Computed values

PET-OMat-S (machine-learned potential) gives Ag$_5$Al$_4$ [I4/mmm, no. 139] a mean atomic volume of 17 Å³/atom. PET-OMAD-S (machine-learned potential) gives Ag$_3$I$_2$ClBr$_6$ [C2/m, no. 12] a mean atomic volume of 29 Å³/atom. SevenNet-l3i5 (machine-learned potential) gives HfZr2TiMo2O12 [P1] a mean atomic volume of 11 Å³/atom. DFT-PBEsol gives Ba$_5$BiSbO$_2$ [Cm, no. 8] a mean atomic volume of 33 Å³/atom. DFT-r2SCAN gives YSc$_5$Ga$_6$O$_{18}$ [P3, no. 143] a mean atomic volume of 11 Å³/atom. HSE06+D3 gives ZrS$_2$Br$_2$ [C2/m, no. 12] a mean atomic volume of 27 Å³/atom. rVV10 predicts that AsSe2 [C2] has a mean atomic volume of 27 Å³/atom. PET-OMat-S (machine-learned potential) gives Hf2FePdSb2 [I-42d] a mean atomic volume of 20 Å³/atom. DFT-PBEsol gives Be3HgTe3S [R3m] a mean atomic volume of 23 Å³/atom. HSEsol predicts that NiPd$_5$Si$_3$ [Amm2, no. 38] has a mean atomic volume of 13 Å³/atom. MACE-MPA-0 (machine-learned potential) gives Ta$_6$CrGa [Pm-3, no. 200] a mean atomic volume of 17 Å³/atom. PET-OMAD-S (machine-learned potential) gives In$_5$AlAsP$_3$Sb$_2$ [Pm, no. 6] a mean atomic volume of 28 Å³/atom. DFT-PBEsol predicts that Zr$_2$VSi$_2$ [P4/mbm, no. 127] has a mean atomic volume of 17 Å³/atom. rVV10 predicts that YInSe$_3$ [R3m, no. 160] has a mean atomic volume of 29 Å³/atom. PET-MAD-S 1.6 (machine-learned potential) predicts that BaSr$_2$Pd$_2$ [Cmc2$_1$, no. 36] has a mean atomic volume of 34 Å³/atom. DFT-PBEsol gives AgIn$_4$ [I4/mmm, no. 139] a mean atomic volume of 23 Å³/atom.